| Formula | Space group | System | Theory | Remark | Result | lab value |
|---|---|---|---|---|---|---|
| Au3HPt | P3m1 | - | G₀W₀@r2SCAN | - | excited-electron lifetime at 2 eV from one-shot GW 12.8 fs; inelastic mean free path of electrons at 2 eV from one-shot GW 15.2 nm; inelastic mean free path of electrons at 5 eV from one-shot GW 3.3 nm; G0W0 quasiparticle lifetime of holes 2 eV below the Fermi level 12.7 fs; hole λ_inel (2 eV, G₀W₀) 3.7 nm | - |
| Br8I6Zr7 | R3 | - | r2SCAN | - | heat of formation -1.3 eV atom⁻¹ | - |
| N4Sc3Zr2 | R-3m | - | r2SCAN | - | heat of formation -1.9 eV atom⁻¹ | - |
| HgO3Pb | R-3c | - | r2SCAN | - | magnetic moment 0.0 μB per atom | - |
| Fe4H24Mg7Na | P-43m | - | r2SCAN | the magnetic order is undecided | magnetic moment 0.0 μB per atom | - |
| AgSi2AsP2 | Imm2 | - | r2SCAN | - | average volume per atom 20 Å³/atom | - |
| B2K3O12Ta3 | P-62m | - | HSE06 | - | calculated min. direct gap 4.39 eV; calculated band gap with SOC 4.21 eV | band gap = 4.0 eV (tungsten bronze) |
| LaSSbY | R3m | - | r2SCAN | - | average volume per atom 28 Å³/atom | - |
| La4Ti3O12 | R-3 | - | r2SCAN | - | shear modulus 78 GPa; tensile modulus 202 GPa | - |
| Ag2As2FeMn3Ni3O24P4Pt | C2 | - | r2SCAN+U | - | shear modulus 46 GPa; tensile modulus 122 GPa | - |
| YLF (LiYF4) | P4/nbm | temperature: 100 | HSE06 | - | lattice thermal conductivity along the c axis at 100 K (BTE, HSE06) 23.30 W/m-K | - |
| Ba4PtTe | R-3m | - | r2SCAN with the coupling to phonons | - | Sommerfeld constant γ from r2SCAN 10.89 mJ/(mol K²) | - |
| CoRuSi2 | R3 | - | r2SCAN | - | largest atomic magnetic moment 0.99 μB; saturation magnetisation μ_0M_s 0.24 T; magnitude of the spin polarisation P at the Fermi energy 60 %; energetic preference for ferromagnetism over the lowest-lying alternative ordering 14 meV per magnetic atom | - |
| LiO2Sb | C2/c | - | r2SCAN+rVV10 | - | mass per unit volume 4.73 g/cm3; decomposition energy ΔEd (compound minus competing phases) 9 meV atom⁻¹; atomization energy per atom 4.28 eV atom⁻¹ | - |
| CoO8SnTa2 | P-42_1m | - | r2SCAN+U | - | magnetic moment 0.0 μB per atom | - |
| HfS4Se2Sr2Zr | P2_1/c | - | r2SCANh | - | average volume per atom 25 Å³/atom | - |